Calculated properties

Cu₂Ba in P6/mmm, no. 191, spin-orbit: if heavy
functional: r2SCAN
r2SCAN square-wire resistivity ρ (w = 8 nm, T = 300 K, any SOC correction included): 29.6 μΩ-cm